Computed values

At the r²SCAN+rVV10 level, the band of the N-H stretch of NH bonded to Mo and N (mixed with the symmetric N-H stretch of weakly hydrogen-bonded NH2 bonded to N; one mode per cell) at the reacting site after the step O-MoCl4* + N2H4 → O-MoCl3(NHNH2)* + HCl (earlier: MoCl5 binds at O-H and loses Cl as HCl) on α-cristobalite SiO2(101) slab bearing 4.9 single silanols (≡Si-OH) per square nanometer of surface (cell area 1.6 nm²) (remark: not checked against measurements; the product may have lower forms) shows an out-of-plane IR intensity per cell of 4.8 km/mol.